Mo [Im-3m], in tension along [211], other stresses relaxed / r2SCAN meta-GGA / length of the most stretched Mo–Mo bond at 0% tensile strain: 2.729 Å / length of the most stretched Mo–Mo bond at 1% tensile strain: 2.755 Å / length of the most stretched Mo–Mo bond at 2.5% tensile strain: 2.794 Å / length of the most stretched Mo–Mo bond at 5% tensile strain: 2.860 Å / length of the most stretched Mo–Mo bond at 7.5% tensile strain: 2.926 Å / length of the most stretched Mo–Mo bond at 10% tensile strain: 2.994 Å